Sr2MgZn3Al4 in P-4m2 by r²SCAN → electric field gradient Vzz at Sr 2.69 ×10²¹ V/m², EFG asymmetry (Sr) 0.46, abs(CQ) for Sr 19.8 MHz, highest NQR transition frequency for Sr 3.25 MHz, electric field gradient Vzz at Mg -0.82 ×10²¹ V/m², EFG asymmetry (Mg) 0.00
RhHfSi2 in No. 63 by r²SCAN → electric field gradient Vzz at Hf 13.1 ×10²¹ V/m², EFG asymmetry (Hf) 0.60, abs(CQ) for Hf 1066 MHz, highest NQR transition frequency for Hf 220 MHz, electric field gradient Vzz at Rh 5.03 ×10²¹ V/m², EFG asymmetry (Rh) 0.68
antiperovskite Ca3SbN by r²SCAN → electric field gradient Vzz at Ca -9.39 ×10²¹ V/m², EFG asymmetry (Ca) 0.00, abs(CQ) for Ca 9.26 MHz, highest NQR transition frequency for Ca 1.99 MHz, electric field gradient Vzz at Sb 0.00 ×10²¹ V/m², electric field gradient Vzz at N 0.00 ×10²¹ V/m²
Ba4IrCuZn2 in P-6m2 by r²SCAN+rVV10 → electric field gradient Vzz at Cu 4.90 ×10²¹ V/m², EFG asymmetry (Cu) 0.00, abs(CQ) for Cu 26.1 MHz, highest NQR transition frequency for Cu 13.0 MHz